DFT (PBEsol) gives a Cd atom occupying an Al lattice site (Cd_Al) in In4AlAs4Sb [#119] (1/5 substitution) a substitution energy of 0.89 eV.
DFT (PBEsol) predicts that a Ni atom occupying a vanadium lattice site (Ni_V) in VN [#109] (1/18 substitution) (remark: doubtful: the moment doesn't fit the electron count, so bands are partly filled on this k-mesh) has a theoretical gap between filled and empty levels of 0.000 eV.
r2SCAN meta-GGA gives YSc3In2N6 [C2] a lattice constant a of 5.671 Å, a lattice constant b of 9.867 Å and a lattice constant c of 5.625 Å.
r2SCAN meta-GGA gives In2Ga3As3Sb2(100) [#44] (4.2 Å thick film) an electron affinity of 3.69 eV.
DFT (PBEsol) gives a neutral vacant Ta site (Va_Ta) (17-fold site) in Ta5BGe3 [#193] (36-site supercell, all Δμ = 0 relative to the elemental phases) a defect formation energy of 2.31 eV.
vdW-DF2 gives a neutral W self-interstitial (W_i) in SrW4O12 [#229] (34-site supercell, all Δμ = 0 relative to the elemental phases) (remark: doubtful: it includes the strain energy of another functional's geometry) a defect formation energy of 4.74 eV.
HSE06 hybrid DFT gives Zr2TiVC4(11-20) [#160] (6.3 Å thick film) a work function of 3.04 eV.
optPBE-vdW gives AgSbS2(100) [#62] (9.3 Å thick film) (remark: doubtful: it includes the strain energy of another functional's geometry) a surface energy of 0.42 J/m².
HSE06 hybrid DFT predicts that Mo2SiGe3(010) [#8] (8.2 Å thick film) has a work function of 4.80 eV.
HSE06 hybrid DFT predicts that Cd2Hg4S3Se3 [Cm] has an energy of formation of -0.44 eV per atom.
HSE06 hybrid DFT gives a neutral vacant Sc site (Va_Sc) (12-fold site) in Sc4CoSb [#15] (24-site supercell) a theoretical gap between filled and empty levels of 0.000 eV.
HSE06 hybrid DFT predicts that FeCoPd2Mn2Ni2 [#10] has a net moment of 1.85 μB per atom.
MACE-MPA-0 (machine-learned potential) gives a neutral vacant Y site (Va_Y) in Y6In2O [#225] (36-site supercell, all Δμ = 0 relative to the elemental phases) a defect formation energy of 1.08 eV.
RS-DDH predicts that a neutral vacant Fr site (Va_Fr) in FrYO2 [#194] (32-site supercell) (remark: doubtful) has a net spin moment of the cell of 0.500 μB and a largest spin moment on one atom of 0.047 μB.
HSE06 hybrid DFT gives the (110) surface of Hf2CN [P4/nmm] (6.8 Å film) (remark: doubtful) a work function of 2.72 eV.
HSE06 hybrid DFT predicts that orthorhombic YVO3(100) (8.4 Å thick film) has a mean distance to the nearest neighbour of 2.001 Å, a distance between the film's outermost nuclei of 7.355 Å and a shortest distance between two atoms of 1.857 Å.
r2SCAN meta-GGA predicts that Cs2HfBr5I [#107] (remark: doubtful) has a mean electron mass of 1.51 electron masses.
MACE-MPA-0 (machine-learned potential) gives Mg3Y3Au2Ga(10-10) [#189] (19.7 Å thick film) a surface energy of 1.03 J/m².
HSE06 hybrid DFT predicts that SnGe4C(010) [#8] (5.7 Å thick film) (remark: doubtful: the run may have ended in a false, metastable or unconverged electronic or spin state) has a work function of 4.82 eV.
HSE06 hybrid DFT gives Mg2MnI4Br2 [#12] (remark: doubtful: it includes the strain energy of another functional's geometry) an energy of mixing from Mg2MnI6 and Mg2MnBr6 in the P-31m structure of 5.158 meV/atom.
r2SCAN meta-GGA predicts that Mg2Cd8S6TeSe3 [#6] has a hole mass (harmonic mean over directions) of 0.533 m_e and an energy of mixing from MgCd4S3Se2 and MgCd4S3Te2 in the R3m structure of 5.166 meV/atom.
HSE06 hybrid DFT predicts that a (10-10) film of Y2Pt4InAl (thickness ≈ 8 Å) has a theoretical band gap of 0.00 eV.
r2SCAN meta-GGA gives a neutral vacant Si site (Va_Si) (site 3 of 8) in Si2CGe [#8] (48-site supercell) a mean outward shift of the defect site's first shell of neighbours of -0.384 Å and a largest shift of a host atom of 0.417 Å.
mBEEF gives BaPbF6(11-20) [#148] (11.1 Å thick film) (remark: doubtful: it includes the strain energy of another functional's geometry) a surface energy of 0.24 J/m².
r²SCAN+rVV10 predicts that a Sn atom occupying a Fe lattice site (Sn_Fe) in FeAl6 [#63] (16.7% Sn-doped) has a density of states within about 0.4 eV of the Fermi level of 0.390 states/eV per atom.
DFT-LDA gives MnRuNiAl(110) [#216] (8.2 Å thick film) a net moment of 0.91 μB per atom.
HSE06 hybrid DFT predicts that MgRu2Ge2 [I4/mmm] has a theoretical band gap of 0.00 eV.
HSE06 hybrid DFT gives Sc5SbSe5(100) [#12] (17.3 Å thick film) a density of states within about 0.2 eV of the Fermi level of 0.208 states/eV per atom.
HSE06 hybrid DFT predicts that a (110) film of CaMgY2 (thickness t ≈ 8 Å (ordered-cell indices), Na substitution at the outermost Ca sites) has a density of states within about 0.2 eV of the Fermi level of 0.979 states/eV per atom.
HSE06 hybrid DFT predicts that CaPt2GeSi(100) [#129] (10.6 Å thick film) (remark: doubtful: it includes the strain energy of another functional's geometry) has a surface energy of 0.91 J/m².
DFT-LDA predicts that the (100) surface of CsLiCu2Br4 [I222] (9.8 Å film) has a theoretical band gap of 2.50 eV.
HSE12s gives K2LiInAs2(110) [#64] (4.9 Å thick film) an ionization potential of 3.48 eV.